Computed values

| crystal | symmetry | method | result |
|---|---|---|---|
| ordered Cs0.5Rb0.5Hg | P-1 | PET-MAD-S 1.6 (machine-learned potential) | Voigt–Reuss–Hill shear modulus 5.08 GPa; Hill Young's modulus EH 12.82 GPa; highest Γ-point phonon frequency of the simulation cell 74.79 cm⁻¹; Poisson's ratio from the Hill-averaged bulk and shear moduli 0.262; polycrystalline longitudinal sound velocity 1.636 km/s; aggregate shear-wave velocity VS 0.929 km/s |
| ZnMoN2 (zinc molybdenum nitride) | P63/mmc | r²SCAN+rVV10 | electron effective mass m* 0.53 m_e |